Compound	Symmetry	Functional	Calculated band-gap energy [eV]
C2GaSnV4	P-6m2, hexagonal	HSE06	0.0
Cr5Ni3PdPt	Amm2, orthorhombic	PBEsol+DMFT	0.0